crystal	case	theory	remark	mean ICOHP per O-Ir bond, added O with 2 Ir neighbors [eV]	ICOBI bond index of the O–Ir bonds, averaged over added O with Ir coordination number 2
O adsorbed on clean Ir(100), coverage 6.8 nm⁻²	cell area 1.18 nm²	r2SCAN+rVV10	from a provisional projection	-4.91	0.62